Simulation summary

r2SCAN predicts that the (010) surface of ordered Sb2Te2.5Se0.5 [No. 8] (t_film = 6.3 Å) has a work function of 4.42 eV.
PET-OMat-S (machine-learned potential) predicts that BiPt4Sb7 [No. 146] has a bulk modulus of 101 GPa.
PBE predicts that the (010) surface of Ge2BiSbTe5 [No. 8] (t_film = 12.3 Å) has an electron affinity of 4.00 eV.
revPBE predicts that the (110) surface of MnCo2Ti [No. 225] (t_film = 4.0 Å) (remark: doubtful) has a net magnetic moment of 0.92 μB/atom.
rev-vdW-DF2 predicts that the (110) surface of herzenbergite (SnS) (t_film = 5.7 Å) has an electron affinity of 4.52 eV. When SnS (Pnma) is measured, the electron affinity is 3.65 eV (single crystal, 300 K, XPS and IPES).
PBEsol predicts that Heusler AlRu2Ti [No. 225] (remark: doubtful) has a density of states within about 0.4 eV of the Fermi level of 0.727 states/eV per atom.
PBE+D4 predicts that an atomically thin sheet of Sb2Se2Te [No. 166] (1 monolayer) has a formation energy of -0.12 eV/atom.
PBE+D3(BJ) gives an atomically thin sheet of GaS [No. 186] (3-layer) an electron affinity of 3.97 eV.